Within r2SCAN+U, CsCe2Br7 in Pnma is found to have a K/G of 2.43, a speed of longitudinal sound waves of 2.20 km/s, a transverse wave speed c_T of 1.13 km/s, an average speed of sound of 1.27 km/s, a Debye temperature of 113 K and a glass limit of κ_lat of 0.22 W/(m K).

GaRhS3 in Pnma was studied in r²SCAN, where its single-crystal elastic constant C11 equals 49.6 GPa, its single-crystal elastic constant C12 equals 25.5 GPa, its single-crystal elastic constant C13 equals 38.3 GPa, its single-crystal elastic constant C22 equals 145 GPa, its single-crystal elastic constant C23 equals 22.2 GPa and its single-crystal elastic constant C33 equals 66.0 GPa.